Simulation summary

formula	space group	case	theory	remark	longest center-to-vertex distance in the Ga coordination polyhedron [Å]
tetragonal GaIrMg	No. 107	+2% (001) biaxial strain	DFT-r2SCAN	doubtful	3.227